compound & case & functional & remark & harmonic wavenumber [cm-1] \\
\hline
(101)-oriented alpha-cristobalite SiO$_2$ with 4.9 Q3 Si-OH surface sites per nm² & band of the bend of OH bonded to Hf and Si (one mode per cell) at the reacting site after the step O-Hf(OMe)3* + H2O → O-Hf(OH)(OMe)2* + MeOH (earlier: Hf(OMe)4 monomer binds at O-H and loses OMe as MeOH), simulation cell of 1.6 nm² & rev-vdW-DF2 & such values missed their lab check in r2SCAN+rVV10; the product may have lower forms & 969 \\